Calculated properties

NH2 on Ir(111) with 5.8 preadsorbed NH per nm², A = 1.03 nm²; rev-vdW-DF2; shortest interfacial N–Ir bond, adsorbate N to surface Ir 2.10 angstrom; intra-adsorbate N–H bond length 1.02 angstrom